Simulation summary

cyclo[CH(O)CHCHCHCHCH]* + * → cyclo[CCHCH(O)CHCHCH]* + H* over Ru(0001) by harmonic transition-state theory on RPBE//rev-vdW-DF2 -> log10 of the rate constant of the forward reaction in s⁻¹ at 200 °C 5.0, log10 of the rate constant of the forward reaction in s⁻¹ at 300 °C 6.5, log10 of the rate constant of the forward reaction in s⁻¹ at 400 °C 7.5, log₁₀(k_−1/s⁻¹), reverse step, per site with θ = 1 for each reacting adsorbate, T = 300 °C 8.7